Formula; Functional; Remark; Result
the gas-phase ion-pair formation e⁻ + GeMe2(NMe2) → GeMe(NMe2)⁺ + CH3⁻ + e⁻; B2GP-PLYP-D3(BJ)//ωB97X-D3(BJ); not checked against measurements; thermochemical threshold energy at 0 K 9.24 eV
removal of one neutral C2H4 fragment from the free TaF5(C2H4)⁻ ion to leave TaF5⁻; ωB97M-V//ωB97X-D3(BJ); not checked against measurements; dissociation energy at 0 K 0.96 eV